DFT results

We ran PBEsol on hexagonal YAlO₃ and found that its total-energy difference E − E_R32 is -140.4 meV per atom.
When ilmenite-type ZnSnO₃ (No. 148) is calculated with r2SCAN (remark: doubtful: it includes the strain energy of another functional's geometry), the total-energy difference E − E_R32 is -5.16 meV per atom.
We ran MACE-MPA-0 (machine-learned potential) on VAlO₃ (No. 62) (remark: doubtful: it relaxed to a cell whose proportions differ from the given one's by over 8%) and found that its total-energy difference E − E_R32 is 60.56 meV per atom.
We ran PBEsol on KBe2BO3F2 (R32) (started as C2) and found that its total-energy difference E − E_R32 is 0.000 meV per atom.